Simulation summary

scandium aluminate (ScAlO3) [Pm-3m, #221] | DFT-PBEsol | enthalpy of formation -3.14 eV per atom
ZrPtSe2Te2, atomically thin sheet, -1.5% biaxial strain in its plane | DFT-PBEsol (remark: doubtful) | electron affinity (EA) 4.52 eV
manganese (Mn) [Fm-3m, #225] | rev-vdW-DF2 | bulk elastic modulus 287 GPa; vs experimental value: Mn (I-43m): bulk modulus 118 GPa (293 K)
CuAu-I ordered GaInAs2 [P-4m2] | DFT (LDA) | calculated band gap 0.00 eV; vs experimental value: Ga0.5In0.5As (alloy, F-43m): band gap 0.72 eV (polycrystal, 300 K, direct, n = 5e16 to 2.5e18 cm-3, photoconductivity)
HfTi2SiO8 [Pmmm, #47] | DFT (r2SCAN) | cell volume per atom 10.4 Å³/atom
ordered Ge0.5Si0.5O2 [P2, #3] | HSE03 | calculated band gap 5.75 eV
B1 aluminum nitride, +1.6% biaxial strain in the (111) plane | PET-MAD-S 1.6 (machine-learned potential) | lowest zone-centre optic mode frequency (negative when imaginary) 402.0 cm^-1
HfTiGe2Si2 [F222, #22] | PET-OMAD-S (machine-learned potential) | cell volume per atom 15.7 Å³/atom
MnFe2Ni9 [P4/mmm], +2.25% biaxial strain in the (001) plane | WC | net magnetization 1.22 μ_B/atom
ordered AlP0.75As0.25 [I-42m, #121] | DFT-PBEsol | aggregate shear-wave velocity VS 4.028 km/s | Debye temperature from elastic constants 483.6 K
CsGeBrCl2 [P4/mmm], on the lattice of CsSnBrCl2 | DFT-PBEsol | mean nearest-neighbor separation 3.007 Å | Ge-site bond length averaged over the 6 nearest neighbours 2.800 Å
rubidium lead indium phosphide (RbPbInP2) [P-4m2, #115] | PET-MAD-S 1.6 (machine-learned potential) | cell volume per atom 36.6 Å³/atom